Simulation summary

Compound	Symmetry	System	Functional	Remark	Result
CrFeIr<sub>2</sub>	Pmmm, orthorhombic	+1% biaxial strain parallel to (001)	TM	doubtful	density of states within about 0.2 eV of the Fermi level 0.906 states/eV per atom; mean Fermi velocity 3.503 10⁵ m/s; spin polarisation near the Fermi level -7.89 %; largest spin moment on one atom 2.621 μB
PtZn7	Fm-3m	-	DFT (PBEsol)	-	density of states within about 0.2 eV of the Fermi level 0.229 states/eV per atom
Ba<sub>2</sub>Zn<sub>2</sub>Ge	C2/c, monoclinic	lattice parameters set to Ba<sub>2</sub>Zn<sub>2</sub>Sn values	r²SCAN+SOC	doubtful	density of states within about 0.2 eV of the Fermi level 0.620 states/eV per atom
CTe2	Cmce	at 6 GPa	r²SCAN+D4	-	density of states within about 0.2 eV of the Fermi level 0.193 states/eV per atom
CoAg	R-3m	+0.8% biaxial strain in the (0001) plane	HSE06 hybrid DFT	doubtful: the cells may be in different spin or electronic states, so their differences needn't come from the stated change	density of states within about 0.2 eV of the Fermi level 0.281 states/eV per atom; spin polarisation near the Fermi level -21.83 %; largest spin moment on one atom 1.945 μB
LaZn<sub>5</sub>	F-43m, cubic	-	DFT (PBEsol)	-	density of states within about 0.2 eV of the Fermi level 0.417 states/eV per atom
Hf<sub>5</sub>Ta	P-62m, hexagonal	-	WC	-	density of states within about 0.2 eV of the Fermi level 1.226 states/eV per atom
CoNi<sub>3</sub>Al<sub>4</sub>	Pmmm, orthorhombic	+1% biaxial strain parallel to (100)	DFT (PBEsol)	-	density of states within about 0.2 eV of the Fermi level 0.482 states/eV per atom; energy relative to the unstrained cell 0.891 meV/atom; mean in-plane stress, positive in tension 1.772 GPa